First-principles data

Within ωB97M-V/SMD//B3LYP-D4, F⁻-induced Zr–O bond scission in the ZrO2 model cluster Zr(OH)F2-OZr(OH)3 in water (3 further explicit waters, etchant at 1 mol/L, a path on which the metal first binds the new group) (remark: this method missed its lab check; the metal has fewer neighbors than in many solids, so may react far more easily than its film; the metal may hold too few waters; ωB97M-V's barriers on metals are below measured ones; forms with a further bridge, which can be much lower, were left out) is found to have a Gibbs energy barrier at 25 °C (largest rise from the reactants or any minimum reached first) of 63.5 kJ/mol and a log10 of the Eyring rate per bond in s⁻¹ (25 °C, 1 mol/L of etchant) of 1.7. the aqueous cleavage of the Y-O bond of Y(OH)F(H2O)-OY(OH)2(H2O) (a cluster model of Y2O3) by OH⁻ (3 further explicit waters, etchant at 1 mol/L, hydrolysis) was studied in PBE0-D3(BJ)/SMD//B3LYP-D4 (remark: this method missed its lab check; the metal has fewer neighbors than in many solids, so may react far more easily than its film; the metal may hold too few waters; ωB97M-V's barriers on metals are below measured ones; forms with a further bridge, which can be much lower, were left out), where its Gibbs energy barrier at 25 °C (largest rise from the reactants or any minimum reached first) equals 36.3 kJ/mol and its log10 of the Eyring rate per bond in s⁻¹ (25 °C, 1 mol/L of etchant) equals 6.4. Within ωB97M-V/C-PCM//B3LYP-D4, hydrolysis of the B-O bond in B(OH)2-OSi(OH)3 (a borosilicate glass cluster model) by water in aqueous solution (1 further explicit water, in pure water, associative path) (remark: this method missed its lab check) is found to have a Gibbs energy barrier at 25 °C (largest rise from the reactants or any minimum reached first) of 85.8 kJ/mol and a log10 of the Eyring rate per bond in s⁻¹ (25 °C, in pure water) of -2.2. Within ωB97M-V/C-PCM//B3LYP-D4, HF-induced Si–H bond breaking in the silicon model cluster SiH(SiH3)2–H in water (no further explicit waters, etchant at 1 mol/L, direct path with no adduct) (remark: this method missed its lab check) is found to have a Gibbs energy barrier at 25 °C (largest rise from the reactants or any minimum reached first) of 172.4 kJ/mol and a log10 of the Eyring rate per bond in s⁻¹ (25 °C, 1 mol/L of etchant) of -17.4.